Calculated properties

formula  symmetry  theory  result
Dy2CuGe4O12  P-1  r2SCAN+U  onset of opposite-spin states below the top of the valence band 0.17 eV; energy separation between the spin-up and spin-down conduction band minima 1.11 eV
La2Zr2O5Te2  I4/mmm  r2SCAN+rVV10  O 2p electron count per atom (filled states) 4.9; occupied O 2p band centre relative to the VBM -4.79 eV; Te 5s electron count per atom (filled states) 1.7; occupied Te 5s band centre relative to the VBM -10.19 eV; Te 5p electron count per atom (filled states) 4.4; occupied Te 5p band centre relative to the VBM -1.73 eV
Ba8Mg2In  Immm  DFT-r2SCAN  m(Mg) 0.12 Bohr magnetons; m(In) -0.04 Bohr magnetons
Ag2IF·H2O  P21  r2SCAN+rVV10  elastic tensor component C11 43.4 GPa; elastic tensor component C12 35.5 GPa; elastic tensor component C13 26.6 GPa; elastic tensor component C22 68.8 GPa; elastic tensor component C23 33.0 GPa; elastic tensor component C33 45.8 GPa
Ta5Fe4Ru  P4/mmm  DFT-r2SCAN  Ta 5d electron count per atom (filled states) 4.0; occupied Ta 5d band center relative to the Fermi level -2.93 eV; Fe 3d electron count per atom (filled states) 6.8; occupied Fe 3d band center relative to the Fermi level -2.24 eV; Ru 4d electron count per atom (filled states) 7.3; occupied Ru 4d band center relative to the Fermi level -3.55 eV
Lu4AsS3  I4/mmm  DFT-r2SCAN  occupied As 4p band center relative to the Fermi level -4.02 eV; S 3p electron count per atom (filled states) 4.6; occupied S 3p band center relative to the Fermi level -5.97 eV
YNi2RhGa4  R-3m  DFT-r2SCAN  heat of formation -0.6 eV per atom
CaCu5-type NdIr5  -  DFT-r2SCAN  interband imaginary permittivity ε″ at 3 eV 14; interband imaginary permittivity ε″ at 5 eV 8.5
Sr4SnN4  P-1  DFT-r2SCAN  tin electric field gradient (V_zz) -4.57 ×10²¹ V/m²; electric field gradient asymmetry η at the tin nucleus 0.46
NdCu4Au  F-43m  DFT-r2SCAN  volume 15 Å^3/atom
Li4FeP6O18  P1  r2SCAN+U  m(Fe) 3.41 Bohr magnetons
C10H9Br4N3Pt  P21/m  r2SCAN with spin–orbit coupling  VB spin splitting 0.00 meV; valence-band spin-splitting coefficient α 0.00 eV Å; spin-splitting energy ΔE (CB) 0.00 meV; spin-splitting strength α in the conduction band 0.00 eV Å
MgFeAl6Si2O12(BO3)2  Pmc21  r2SCAN+U shifted to the HSE06 gap  n_∞ 1.61; electronic contribution to the dielectric constant 2.60; refractive index n (λ = 589 nm) 1.63; long-wavelength Δn 0.024; optical birefringence at 589 nm 0.025; Abbe value 70
KOsCl6  C2/c  r2SCAN+rVV10  E_coh with spin-orbit coupling 3.24 eV per atom
La2YScBi4  P2/m  r2SCAN+rVV10  density of states at the Fermi energy including spin-orbit interaction 0.16 per eV per atom
KGaTe2  C2/c  r2SCAN+rVV10  volume 35 Å^3/atom
Sr2Co2O5  C2  r2SCAN+U  calculated smallest valence-to-conduction band separation at the same k-point 2.19 eV
niobium pentachloride (NbCl5)  P21/c  r2SCAN+rVV10  bulk modulus B_0 12 GPa
Bi3AlS6  Cmc21  r2SCAN with spin–orbit coupling  VB spin splitting 17 meV; valence-band spin-splitting coefficient α 0.21 eV Å; spin-splitting energy ΔE (CB) 610 meV
9R-barium ruthenate  -  DFT-r2SCAN  m_h (∥ ab) 11 m₀; c-axis hole effective mass 0.77 m₀
Y4Nb2Sn3C3  C2/c  DFT-r2SCAN  (ρλ)_max (worst transport axis) 64.6 ×10⁻¹⁶ Ω m²
Tm2Au  Pnma  DFT-r2SCAN  Tm 5d electron count per atom (filled states) 2.1; occupied Tm 5d band center relative to the Fermi level -1.88 eV; Au 5d electron count per atom (filled states) 9.4; occupied Au 5d band center relative to the Fermi level -5.28 eV
AgSbSCl2  Cmcm  r2SCAN+rVV10  average Bader charge of Ag 0.54 e; average Bader charge of Sb 1.47 e; average Bader charge of S -0.75 e; average Bader charge of Cl -0.63 e
Mg2WB6  P6/mmm  DFT-r2SCAN  average Bader charge of Mg 1.69 e; average Bader charge of W 1.10 e; average Bader charge of B -0.75 e
Ca5GeSi2  I4/mcm  DFT-r2SCAN  CIELAB lightness L* 75; a* value -7; b* (CIELAB color) -2; C* 7
Zn4ZrTiO8  C2/m  DFT-r2SCAN  zirconium electric field gradient (V_zz) 7.79 ×10²¹ V/m²; electric field gradient asymmetry η at the zirconium nucleus 0.28; size of the Zr NMR quadrupolar coupling C_Q 33.2 MHz; highest nuclear quadrupole resonance frequency of zirconium 9.80 MHz; titanium electric field gradient (V_zz) -2.98 ×10²¹ V/m²; electric field gradient asymmetry η at the titanium nucleus 0.20
BaZnTi2O6  C2/c  DFT-r2SCAN  electron effective mass 4.50 m₀
Rb2RuO2F4  C2/m  r2SCAN with spin–orbit coupling  r²SCAN bandgap including SOC 1.44 eV
La2CuZn3  Pmm2  DFT-r2SCAN  Re ε_r at 633 nm wavelength -9.8; imaginary part of the dielectric constant at a wavelength of 633 nm 14
NbO(N2H6)F5·H2O  Pnma  r2SCAN+rVV10 shifted to the HSE06 gap  a-axis refractive index at 589 nm 1.63; n_b(589 nm) 1.58; n (E ∥ c, λ = 589 nm) 1.62
SnVS2  R-3m  DFT-r2SCAN  net spin moment 0.0 Bohr magnetons per atom
SrZnOSe  P63mc  DFT-HSE06  calculated energy band gap 3.2 eV